Simulation summary

Task: estimate the r²SCAN result for monoclinic INa5O6 (C2/m, #12).
Answer: energy cost of O2 loss 3.17 eV per molecule and first-stage gravimetric O2 release capacity 18.9 %

Q: What does r²SCAN give for cubic Ba2LiO6Pu (Fm-3m, #225)?
A: The energy cost of O2 loss is 3.92 eV per molecule and the first-stage gravimetric O2 release capacity is 1.3 %.

Q: What does r²SCAN give for ilmenite-type CaPbO3 (R-3)?
A: The energy cost of O2 loss is 1.12 eV per molecule and the first-stage gravimetric O2 release capacity is 1.8 %.

Q: What does r²SCAN give for Ra2PbO4 (C2/m) (remark: the crystal is unstable)?
A: The energy cost of O2 loss is 2.61 eV per molecule.

Task: estimate the r²SCAN result for monoclinic lithium nickel oxide (P2_1/c, #14).
Answer: energy cost of O2 loss 3.26 eV per molecule and first-stage gravimetric O2 release capacity 4.1 %

Q: What does r²SCAN give for orthorhombic lithium orthosilicate (Cmcm, #63)?
A: The energy cost of O2 loss is 10.73 eV per molecule and the first-stage gravimetric O2 release capacity is 31.6 %.

Q: What does r²SCAN give for monoclinic BiNa3O4 (P2/c, #13)?
A: The energy cost of O2 loss is 2.55 eV per molecule and the first-stage gravimetric O2 release capacity is 4.7 %.

Q: What does r²SCAN give for orthorhombic lithium orthoplumbate (Cmcm, #63)?
A: The energy cost of O2 loss is 2.34 eV per molecule and the first-stage gravimetric O2 release capacity is 2.7 %.

Q: What does a search for the first decomposition (r2SCAN), in part estimated by learned potentials give for CaCrO4 (I41/amd)?
A: The energy cost of O2 loss is 3.26 eV per molecule and the first-stage gravimetric O2 release capacity is 15.4 %.

Task: estimate the r²SCAN result for orthorhombic strontium plumbate.
Answer: energy cost of O2 loss 1.86 eV per molecule and first-stage gravimetric O2 release capacity 2.3 %

Task: estimate the r²SCAN result for cubic double perovskite Ba2CaO6Os.
Answer: energy cost of O2 loss 5.24 eV per molecule and first-stage gravimetric O2 release capacity 8.0 %

Task: estimate the r2SCAN+rVV10 result for cubic BiO6Ra2Y (Fm-3m, #225).
Answer: energy cost of O2 loss 4.85 eV per molecule and first-stage gravimetric O2 release capacity 1.9 %

Task: estimate the r²SCAN result for orthorhombic La2LiNiO5 (Ima2, #46) (remark: the crystal is unstable).
Answer: energy cost of O2 loss 1.73 eV per molecule

Q: What does r²SCAN give for rhombohedral Ac2MgO6Zr (R-3, #148)?
A: The energy cost of O2 loss is 11.78 eV per molecule and the first-stage gravimetric O2 release capacity is 8.2 %.

Task: estimate the a search for the first decomposition (r2SCAN+U), in part estimated by learned potentials result for monoclinic Cs2MnO4Rb (P2_1/m, #11).
Answer: energy cost of O2 loss 5.58 eV per molecule and first-stage gravimetric O2 release capacity 3.4 %

Task: estimate the r²SCAN result for monoclinic lithium metaplumbate (C2/c, #15) (remark: the crystal is unstable).
Answer: energy cost of O2 loss 1.46 eV per molecule